Simulation summary

[HSE] c-Si, defect pair of S at a substitutional site and Pt at a substitutional site, charge +1, spin 1/2, about C1 symmetry, nucleus: Si with 4 Si at 2.35 to 2.37 Å, 3.86 Å from the atom with the most spin, mean of 2 alike (remark: the isotropic part lacks core polarization): isotropic ²⁹Si hyperfine parameter A_iso = -36.3 MHz, axial component b of the ²⁹Si hyperfine tensor (A∥ = a + 2b) = -4.73 MHz
[HSE] 4H-SiC [P6_3mc], defect pair of a Ga-on-Si substitution and a Cl-on-C substitution, 4H polytype, charge +1, spin 1/2, on the hexagonal site of C and the hexagonal site of Si, about Cs symmetry, nucleus: Si with 4 C at 1.89 to 1.91 Å and 1 Si at 2.63 Å, 2.63 Å from the atom with the most spin (remark: the isotropic part lacks core polarization): isotropic ²⁹Si hyperfine parameter A_iso = 4.52 MHz, axial component b of the ²⁹Si hyperfine tensor (A∥ = a + 2b) = -1.29 MHz